First-principles data

1. cyclo[CH2CH2CHCHCH] adsorbed on Ir(111): rev-vdW-DF2 minimum bond length from adsorbed-species carbon to surface iridium 2.14 Å, maximum C–C bond distance in the adsorbate 1.55 Å